Computed values

[AMSET without the carriers' screening of phonons (r2SCAN's bands fitted to HSE06's, with spin-orbit coupling)] Zn2WO4 (#15): μp at 600 K from AMSET = 9 cm² V⁻¹ s⁻¹, AMSET-calculated p-type power factor maximized over carrier concentration at 600 K = 4.0 μW/(cm K²), AMSET-predicted Seebeck coefficient α at nh = 10¹⁹ cm⁻³ and T = 600 K = 363 μV/K, peak p-type ZT at 600 K with an assumed lattice thermal conductivity = 0.21, AMSET hole mobility along the second-best axis at 600 K = 7 cm² V⁻¹ s⁻¹, polar optical phonon scattering rate of holes in the pure crystal at 600 K = 274.5 per ps